{"formula": "In2Au3PdCa2", "sg": "P3m1", "case": "neutral vacant Ca site (Va_Ca) (14-fold site), 32-atom supercell, referenced to the pure elements", "xc": "WC", "remark": "doubtful: it includes the strain energy of another functional's geometry", "defect formation energy [eV]": 3.75}
{"formula": "TiS2", "sg": "I4/m", "case": "neutral Ti vacancy, 36-atom cell, S-rich", "xc": "LDA", "remark": "doubtful: it includes the strain energy of another functional's geometry", "defect formation energy [eV]": 1.75}
{"formula": "Sr4P2ClBr", "sg": "P2/m", "case": "neutral Li interstitial defect (Li_i), 32-atom supercell, referenced to the pure elements", "xc": "PBEsol", "defect formation energy [eV]": 0.75}
{"formula": "Sr4N2BrI", "sg": "R-3m", "case": "neutral vacant Sr site (Va_Sr) (site 2 of 2), 32-atom supercell, referenced to the pure elements", "xc": "PET-OMat-S+D3(BJ) (machine-learned potential)", "defect formation energy [eV]": 4.38}
{"formula": "PdLi2Sb", "sg": "F-43m", "case": "neutral antisite Li on the Sb sublattice (Li_Sb), 32-atom supercell, referenced to the pure elements", "xc": "r²SCAN", "defect formation energy [eV]": 1.72}
{"formula": "Ta2Hf5C7", "sg": "P-1", "case": "neutral vacant C site (Va_C) (next to 5 Hf and 1 Ta), 28-atom supercell, referenced to the pure elements", "xc": "PET-OMAD-S (machine-learned potential)", "defect formation energy [eV]": 1.56}
{"formula": "MgRuIrGe", "sg": "F-43m", "case": "neutral Ir-on-Ru antisite, 32-atom cell, from the pure elements", "xc": "optB88-vdW", "remark": "doubtful: it includes the strain energy of another functional's geometry", "defect formation energy [eV]": -0.41}
{"formula": "SnW2S4Se2", "case": "neutral antisite Sn on the Se sublattice (Sn_Se) (8-fold site) in a sheet, 27-atom supercell, referenced to the pure elements", "xc": "PET-OMAD-S (machine-learned potential)", "defect formation energy [eV]": 1.72}
{"formula": "Al3Cu2Ir", "sg": "P4/mmm", "case": "neutral vacant Cu site (Va_Cu), 24-atom supercell, referenced to the pure elements", "xc": "HSE06", "remark": "doubtful: it includes the strain energy of another functional's geometry", "defect formation energy [eV]": 0.14}
{"formula": "ordered In0.6Al0.4P", "sg": "Cm", "case": "neutral vacant Al site (Va_Al) (site 1 of 2), 30-atom supercell, referenced to the pure elements", "xc": "r2SCAN+D3(BJ)", "defect formation energy [eV]": 4.61}
{"formula": "CaFe2SiP", "sg": "I4mm", "case": "neutral Si vacancy, 25-atom cell, from the pure elements", "xc": "r2SCAN+rVV10", "remark": "doubtful: the cells may be in different spin or electronic states, so their differences needn't come from the stated change", "defect formation energy [eV]": 1.63}
{"formula": "Cd3SeTe2", "sg": "Cm", "case": "neutral vacant Cd site (Va_Cd) (site 4 of 6), 36-atom supercell, referenced to the pure elements", "xc": "r²SCAN", "remark": "doubtful", "defect formation energy [eV]": 3.14}
{"formula": "AlGa2InP4", "sg": "Pmm2", "case": "neutral antisite Ga on the Al sublattice (Ga_Al), 32-atom supercell, referenced to the pure elements", "xc": "MACE-MPA-0 (machine-learned potential)", "defect formation energy [eV]": 0.43}
{"formula": "PdLa2Sb2", "sg": "P63mc", "case": "neutral vacant La site (Va_La) (site 1 of 2), 40-atom supercell, referenced to the pure elements", "xc": "PBEsol", "defect formation energy [eV]": 4.67}
{"formula": "Cd3MgSeTe3", "sg": "Pmm2", "case": "neutral vacant Cd site (Va_Cd) (site 2 of 3), 32-atom supercell, referenced to the pure elements", "xc": "PET-OMat-S (machine-learned potential)", "defect formation energy [eV]": 2.54}
{"formula": "AgAu5", "sg": "Amm2", "case": "neutral vacant Ag site (Va_Ag), 36-atom simulation cell, Ag-rich chemical potentials", "xc": "r²SCAN", "defect formation energy [eV]": 0.75}